DFT results

tetragonal Pt₅Al (P4/mmm, no. 123) by BEEF-vdW => DOS near EF (about ±0.2 eV) 1.110 states/eV per atom
hexagonal Zr₆PdSe₂ (P6̄2m, no. 189) by PBEsol+DMFT => maximum dynamically screened moment of a d shell in the paramagnetic state 0.025 μ_B, largest unscreened (instantaneous) d-shell local moment 0.892 μ_B, quasiparticle mass enhancement 1/Z 1.003
RhCo6Al (P-6m2) by HSE06 => calculated E_gap 0.00 eV
WAu2Ni2 (C2/m) by MACE-MPA-0 (machine-learned potential) (remark: without LO-TO splitting) => highest-frequency Γ mode without LO–TO splitting 195 cm⁻¹
monoclinic NbVB₂ (P2₁/m, no. 11), P21/m ordering, 40% unlike pairs by PBEsol => DOS near EF (about ±0.4 eV) 0.300 states/eV per atom, total energy with respect to the Amm2-ordered phase 4.123 meV/atom
GdMnRuPb2 (I-4m2) by PET-OMat-S (machine-learned potential) => formation enthalpy 0.13 eV per atom
tetragonal ZrPt₂Si₂ (I4/mmm, no. 139) by PBEsol => DOS near EF (about ±0.2 eV) 0.665 states/eV per atom
cubic Y₂PdAg (Fm3̄m, no. 225) by r2SCAN => elastic constant C44 29.29 GPa, Poisson's ratio (Voigt–Reuss–Hill average) 0.345, aggregate compressional wave velocity VP 4.128 km/s, S-wave velocity of the polycrystalline material 2.008 km/s, θD from the mean sound velocity 237.7 K
hexagonal ScAl₂B₆ (P6/mmm, no. 191) by vdW-DF-cx => DOS near EF (about ±0.2 eV) 0.180 states/eV per atom
tetragonal Pd₂Ni (I4/mmm, no. 139), ferromagnetic (110) sheets with alternating magnetization by HSE03 (remark: doubtful: it includes the strain energy of another functional's geometry) => E − E(FM start) 119.7 meV per Ni atom
trigonal CaSn₂Te₃ (P3̄m1, no. 164) by BEEF-vdW => θD from the mean sound velocity 209.7 K
Cd2PbSe2Te (P3m1) by PBEsol (remark: without LO-TO splitting) => highest-frequency Γ mode without LO–TO splitting 179 cm⁻¹
trigonal ordered Ga₀.₅Al₀.₅As₀.₇₅Sb₀.₂₅ (P3m1, no. 156) by HSE06 => electron effective mass 0.10 mₑ
tetragonal ordered K₀.₅Na₀.₅AlGe (P4mm, no. 99), 2 GPa by r2SCAN => lowest optical phonon frequency at Γ (imaginary shown as negative) 76.51 cm⁻¹
tetragonal Pt₄CuZn₃ (I4/mmm, no. 139), +3% isotropic strain within the (110) plane by r2SCAN => cell volume per atom 14.5 Å3/atom
hexagonal silicon(IV) oxide (SiO₂) (P6₃22, no. 182), uniaxial strain ε = -2% along [11̄00] by HSE06 => mean ε_trans -0.112 %
tetragonal Ca₄Mn₄P₄CN₃ (I4mm, no. 107) by PBEsol => cell volume per atom 13.6 Å3/atom
Cu2ZnSiS2Se2 (Fmm2), at 12 GPa by HSE06 => d_max from Zn to its first coordination shell 2.370 Å, volume change -11.59 %
C28H20N2O2S2 (P21/c), at 1 GPa by HSE06+D3(BJ) => calculated direct band gap 1.919 eV
orthorhombic Mg₂TaO₃ (Immm, no. 71), fixed Mg₂VO₃ cell by LAK (remark: doubtful: a missing or small moment may come from starting with too little spin, or none) => calculated E_gap 0.00 eV
Ge2Sb2Se5 (Cm), +1.5% uniaxial strain along [100], other dimensions held by evGW0@r2SCAN (remark: doubtful) => calculated E_gap 0.18 eV
cubic AlCo₂ (Fd3̄m, no. 227) by PBEsol => total magnetic moment per atom 0.78 μB/atom
orthorhombic CdAlNO (Pmc2₁, no. 26) by HSE06 => electron effective mass 0.25 mₑ
SnMn2F6 (P-31m) by r2SCAN => formation enthalpy -2.70 eV per atom